According to SevenNet-l3i5 (machine-learned potential), Pb substituting for W in Ta2WMoN4 (P-6m2) (1 in 4) has a substitution energy of 3.65 eV.
According to PBE+D3(BJ), LiCH3S3 (#33) has a lattice parameter along the a axis of 11.95 Å, a lattice parameter b of 7.886 Å and a cell parameter along the c axis of 6.010 Å.
At the PBEsol level, an YAlGe(010) slab (#63) (10.3 Å film) shows a computed E_gap of 0.00 eV.
At the LAK level, a sheet of Mo2S3Se (P21/m) (1 layer) (remark: doubtful) shows an electron affinity (EA) of 3.85 eV.